According to r2SCAN+rVV10, CoThBr (P-3m1, No. 164) has a heat of formation of -0.94 eV per atom. According to r2SCAN, SrLa2Si6 (P6/mmm, No. 191) has a heat of formation of -0.57 eV per atom. According to r2SCAN+rVV10, CsPb3Cl7 (C2/m) has a heat of formation of -1.59 eV per atom. According to r2SCAN+rVV10, GeSbTe3 (R3m, No. 160) has a heat of formation of -0.06 eV per atom. According to r2SCAN, TlBeMnS3 (Cmcm, No. 63) has a heat of formation of -0.87 eV per atom. According to r2SCAN, SrHgF4 (P4/mmm, No. 123) has a heat of formation of -2.92 eV per atom. At the r2SCAN level, Ba2LaMg9 (R-3m, No. 166) shows a heat of formation of -0.06 eV per atom. At the r2SCAN level, Y3Ir2PdIn2Sn (Amm2, No. 38) shows a heat of formation of -0.87 eV per atom. According to r2SCAN, YMg2Ni2 (I4/mmm) has a heat of formation of -0.17 eV per atom. At the r2SCAN level, Ag2TeS (P1) shows a heat of formation of -0.03 eV per atom. At the r2SCAN level, CaMgAg2Au4 (R-3m) shows a heat of formation of -0.41 eV per atom. According to r2SCAN+U, Mn8O21 (P-1, No. 2) has a heat of formation of -1.10 eV per atom. At the r2SCAN level, V3W2 (C2/m, No. 12) shows a heat of formation of -0.07 eV per atom. At the r2SCAN level, YScW2N6 (C2/c) shows a heat of formation of -1.15 eV per atom. At the r2SCAN+U level, KFeGaF6 (C2/c, No. 15) shows a heat of formation of -2.86 eV per atom. According to r2SCAN, MgAuAl3 (I4mm, No. 107) has a heat of formation of -0.25 eV per atom. According to r2SCAN+rVV10, C13H14O6 (P-1, No. 2) has a heat of formation of -0.42 eV per atom. At the r2SCAN+rVV10 level, La2GeSb (Cmcm, No. 63) shows a heat of formation of -1.17 eV per atom. At the r2SCAN level, Y3Ag2Al (P4/mmm, No. 123) shows a heat of formation of -0.37 eV per atom. At the r2SCAN level, Sr4Rh3Zn (Pmm2, No. 25) shows a heat of formation of -0.28 eV per atom. According to r2SCAN, Zr2Mn4Fe3C3 (C2/c, No. 15) has a heat of formation of -0.23 eV per atom. According to r2SCAN+rVV10, Nb3SI7 (P2_1/c, No. 14) has a heat of formation of -0.76 eV per atom. At the r2SCAN level, Pd2AuZn2 (P4/mbm) shows a heat of formation of -0.40 eV per atom. At the r2SCAN level, SrMnGa3 (I-4m2, No. 119) shows a heat of formation of -0.43 eV per atom.